DFT results

Calculations on an As vacancy near the interface of HfO2 on Ga-terminated GaAs(001) (4.7 Å into the GaAs from interface 1, the upper cation-terminated (001) face of GaAs against HfO2, at a site bonded to 4 Ga) with HSE06 hybrid DFT (remark: one site in one model; one charge is only metastable; this method missed its lab check) yield a vertical level above valence band of GaAs (charge +3 to +2) of 0.43 eV, a relaxation energy after the vertical transition (charge +3 to +2) of 0.46 eV, a vertical level above valence band of GaAs (charge +2 to +3) of -0.60 eV, a relaxation energy after the vertical transition (charge +2 to +3) of 0.57 eV and a mass-weighted displacement ΔQ between the charge states (+3/+2) of 5.5 amu^½ Å.